Compound & Case & Functional & Remark & Charge-state transition level (+/−) under the CBM [eV] \\
\hline
F_O defect in amorphous InGaZnO$_{4}$ with a low mass density of 4.75 g cm⁻³ & on O site, pre-defect bond distances to Ga/In/In = 1.82/2.06/2.11 Å & HSE06 (relaxed in HSE06) & a learned potential made the glass; not checked against measurements; one site in one model; the ion has left its site, so it's more like an interstitial near a neutral vacancy & -0.48 \\